Calculated properties

When BaAgCmSe3 (Cmcm) is calculated with r²SCAN+rVV10, the electron effective mass along the a axis is 0.52 m_0, the effective electron mass in the b direction is 1.0 m_0 and the electron effective mass along [001] is 1.1 m_0. We ran r²SCAN+rVV10 on Br2Fr5H3 (C2/m) and found that its effective electron mass in the b direction is 0.42 m_0, its m_e* at 2° from [10−1] is 0.48 m_0 and its electron effective mass at 20° from the normal to the ab plane is 3.4 m_0.